compound & space group & functional & result \\
\hline
AlAs$_{2}$B$_{4}$Sb$_{3}$ & R3m, rhombohedral & PET-MAD-S 1.6 (machine-learned potential) & elastic stiffness coefficient c$_{44}$ 55.68 GPa; Poisson's ratio ν$_{H}$ in the Hill approximation 0.237; H$_{V}$ (empirical estimate) 8.893 GPa; polycrystalline longitudinal sound velocity 5.627 km/s; transverse acoustic velocity v$_{T}$ in polycrystalline form 3.302 km/s; Debye temperature from elastic constants 415.9 K \\
Co$_{6}$NiPt & P4/nmm, tetragonal & SevenNet-0 (machine-learned potential) & elastic stiffness coefficient c$_{44}$ 80.76 GPa; Poisson's ratio ν$_{H}$ in the Hill approximation 0.360; polycrystalline longitudinal sound velocity 5.009 km/s; transverse acoustic velocity v$_{T}$ in polycrystalline form 2.340 km/s; Debye temperature from elastic constants 347.9 K \\
Hg$_{3}$Se$_{4}$Te$_{2}$Zn$_{3}$ & P3m1, trigonal & PET-OMAD-S (machine-learned potential) & elastic stiffness coefficient c$_{44}$ 15.60 GPa; Poisson's ratio ν$_{H}$ in the Hill approximation 0.341; polycrystalline longitudinal sound velocity 3.295 km/s; transverse acoustic velocity v$_{T}$ in polycrystalline form 1.617 km/s; Debye temperature from elastic constants 179.5 K \\
CrLiNaO$_{4}$ & I$\bar{4}$, tetragonal & PET-OMat-S (machine-learned potential) & elastic stiffness coefficient c$_{44}$ 14.71 GPa; Poisson's ratio ν$_{H}$ in the Hill approximation 0.344; polycrystalline longitudinal sound velocity 4.563 km/s; transverse acoustic velocity v$_{T}$ in polycrystalline form 2.224 km/s; Debye temperature from elastic constants 298.8 K \\
BaCaSb & P4/nmm, tetragonal & PET-MAD-S 1.6 (machine-learned potential) & elastic stiffness coefficient c$_{44}$ 16.67 GPa; Poisson's ratio ν$_{H}$ in the Hill approximation 0.246; polycrystalline longitudinal sound velocity 3.539 km/s; transverse acoustic velocity v$_{T}$ in polycrystalline form 2.055 km/s; Debye temperature from elastic constants 203.6 K \\
W2ZnC & R-3m & PET-OMAD-S (machine-learned potential) & elastic stiffness coefficient c$_{44}$ 63.67 GPa; Poisson's ratio ν$_{H}$ in the Hill approximation 0.361; polycrystalline longitudinal sound velocity 4.549 km/s; transverse acoustic velocity v$_{T}$ in polycrystalline form 2.122 km/s; Debye temperature from elastic constants 304.1 K \\
Cs$_{4}$CuKO$_{2}$Se & P4/mmm, tetragonal & SevenNet-l3i5 (machine-learned potential) & elastic stiffness coefficient c$_{44}$ 5.42 GPa; Poisson's ratio ν$_{H}$ in the Hill approximation 0.331; polycrystalline longitudinal sound velocity 2.781 km/s; transverse acoustic velocity v$_{T}$ in polycrystalline form 1.399 km/s; Debye temperature from elastic constants 142.0 K \\
Ru2RhNi2Al5 & R-3m & SevenNet-l3i5 (machine-learned potential) & elastic stiffness coefficient c$_{44}$ 47.56 GPa; Poisson's ratio ν$_{H}$ in the Hill approximation 0.376; polycrystalline longitudinal sound velocity 6.224 km/s; transverse acoustic velocity v$_{T}$ in polycrystalline form 2.772 km/s; Debye temperature from elastic constants 395.6 K \\
Ba$_{4}$SiSn$_{8}$TlZn$_{6}$ & I$\bar{4}$2m, tetragonal & PET-OMat-S (machine-learned potential) & elastic stiffness coefficient c$_{44}$ 24.01 GPa; Poisson's ratio ν$_{H}$ in the Hill approximation 0.333; polycrystalline longitudinal sound velocity 3.072 km/s; transverse acoustic velocity v$_{T}$ in polycrystalline form 1.538 km/s; Debye temperature from elastic constants 170.0 K \\
Cd$_{6}$MgSe$_{5}$Te$_{2}$ & R3m, rhombohedral & PET-OMat-S (machine-learned potential) & elastic stiffness coefficient c$_{44}$ 13.02 GPa; Poisson's ratio ν$_{H}$ in the Hill approximation 0.338; polycrystalline longitudinal sound velocity 3.441 km/s; transverse acoustic velocity v$_{T}$ in polycrystalline form 1.701 km/s; Debye temperature from elastic constants 180.3 K \\
Au$_{4}$Mg$_{3}$Ta & P4/mmm, tetragonal & MACE-MPA-0 (machine-learned potential) & elastic stiffness coefficient c$_{44}$ 63.34 GPa; Poisson's ratio ν$_{H}$ in the Hill approximation 0.344; polycrystalline longitudinal sound velocity 3.430 km/s; transverse acoustic velocity v$_{T}$ in polycrystalline form 1.671 km/s; Debye temperature from elastic constants 214.5 K \\
Au$_{3}$Mg$_{4}$Ru & P4/mmm, tetragonal & PET-OMat-S (machine-learned potential) & elastic stiffness coefficient c$_{44}$ 51.36 GPa; Poisson's ratio ν$_{H}$ in the Hill approximation 0.337; polycrystalline longitudinal sound velocity 3.650 km/s; transverse acoustic velocity v$_{T}$ in polycrystalline form 1.811 km/s; Debye temperature from elastic constants 233.9 K \\